Calculated properties

Calculations on Pm-3m NiAl(110) on Pnma GeS(100) with r2SCAN+rVV10 yield a shortest interatomic distance across the interface of 2.35 angstrom and a dipole-induced potential shift at the interface of 0.40 eV.
With r2SCAN+rVV10, we obtain for the cubic MgPd(111)/trigonal InSiTe3(0001) interface a shortest interatomic distance across the interface of 2.39 angstrom and a dipole-induced potential shift at the interface of -0.30 eV.
With r2SCAN+rVV10, we obtain for I4/mmm WSi2(001) on Pmc21 InGaN2(010) [wurtzite (10-10)] a shortest interatomic distance across the interface of 1.73 angstrom and a dipole-induced potential shift at the interface of 0.67 eV.
With r2SCAN+rVV10, we obtain for the NaCl-type NdSb(100)/cubic CdS(110) interface a shortest interatomic distance across the interface of 2.74 angstrom and a dipole-induced potential shift at the interface of -0.71 eV.
With r2SCAN+rVV10, we obtain for the cubic YPd3(110)/rhombohedral LiRhO2(10-14) interface a shortest interatomic distance across the interface of 2.15 angstrom and a dipole-induced potential shift at the interface of -0.87 eV.
With r2SCAN+rVV10, we obtain for the hexagonal La(0001)/enargite-type Cu3PSe4(010) interface a shortest interatomic distance across the interface of 2.92 angstrom and a dipole-induced potential shift at the interface of -1.22 eV.
With r2SCAN+rVV10, we obtain for the AuCu3-type TmIn3(110)/perovskite CaSnO3(100) interface a shortest interatomic distance across the interface of 2.01 angstrom and a dipole-induced potential shift at the interface of -0.45 eV.
Calculations on P-62m Pd2Si(11-21) on P3121 Te(10-10) with r2SCAN+rVV10 yield a shortest interatomic distance across the interface of 2.63 angstrom and a dipole-induced potential shift at the interface of 0.57 eV.
Calculations on the monoclinic Co2Al9(001)/h-YInO3(10-10) interface with r2SCAN+rVV10 yield a shortest interatomic distance across the interface of 1.76 angstrom and a dipole-induced potential shift at the interface of 1.64 eV.
With r2SCAN+rVV10, we obtain for the tetragonal MnGa(001)/tetragonal ThOS(001) interface a shortest interatomic distance across the interface of 2.56 angstrom.
Calculations on Fd-3m LaRu2(111) on P-3m1 HfS2(0001) with r2SCAN+rVV10 yield a shortest interatomic distance across the interface of 2.39 angstrom and a dipole-induced potential shift at the interface of -2.31 eV.
Calculations on the TiSi2(021) (Cmcm)/cubic BN(110) interface with r2SCAN+rVV10 yield a shortest interatomic distance across the interface of 1.78 angstrom and a dipole-induced potential shift at the interface of -0.07 eV.
With r2SCAN+rVV10, we obtain for Fm-3m TiN(100) on P4/nmm NdSF(001) a shortest interatomic distance across the interface of 2.94 angstrom and a dipole-induced potential shift at the interface of -1.66 eV.
Calculations on the cubic CoSi2(111)/thortveitite-type In2Si2O7(110) interface with r2SCAN+rVV10 yield a shortest interatomic distance across the interface of 1.72 angstrom and a dipole-induced potential shift at the interface of 0.95 eV.
Calculations on the orthorhombic Cu3Sn(100)/tetragonal AgInSe2(101) interface with r2SCAN+rVV10 yield a shortest interatomic distance across the interface of 2.47 angstrom and a dipole-induced potential shift at the interface of -0.07 eV.
With r2SCAN+rVV10, we obtain for Fddd BaAu2P4(001) on Pnma GdScO3(100) a shortest interatomic distance across the interface of 1.69 angstrom.
With r2SCAN+rVV10, we obtain for Fm-3m InTe(111) on Pnma MgB4(100) a shortest interatomic distance across the interface of 2.33 angstrom and a dipole-induced potential shift at the interface of 0.19 eV.
Calculations on the orthorhombic Nb3B4(001)/cubic BP(110) interface with r2SCAN+rVV10 yield a shortest interatomic distance across the interface of 2.23 angstrom and a dipole-induced potential shift at the interface of -1.63 eV.
With r2SCAN+rVV10, we obtain for the tetragonal TaTe4(110)/cubic Mg2Sn(110) interface a shortest interatomic distance across the interface of 2.79 angstrom and a dipole-induced potential shift at the interface of -0.21 eV.
Calculations on the orthorhombic LaRh(010)/monoclinic ZrO2(111) interface with r2SCAN+rVV10 yield a shortest interatomic distance across the interface of 2.34 angstrom and a dipole-induced potential shift at the interface of -0.84 eV.
With r2SCAN+rVV10, we obtain for Pm-3m Pd3Sn(111) on P63/mmc MoS2(0001) a shortest interatomic distance across the interface of 2.54 angstrom and a dipole-induced potential shift at the interface of -0.03 eV.
With r2SCAN+rVV10, we obtain for P4/mmm NbRu(101) on Fd-3m Si(110) a shortest interatomic distance across the interface of 2.45 angstrom and a dipole-induced potential shift at the interface of -0.43 eV.
With r2SCAN+rVV10, we obtain for the orthorhombic BaTiO3(100)/zinc-blende ZnTe(100) interface a shortest interatomic distance across the interface of 3.24 angstrom.
Calculations on the antifluorite Rh2P(111)/orthorhombic YF3(101) interface with r2SCAN+rVV10 yield a shortest interatomic distance across the interface of 2.32 angstrom and a dipole-induced potential shift at the interface of 0.44 eV.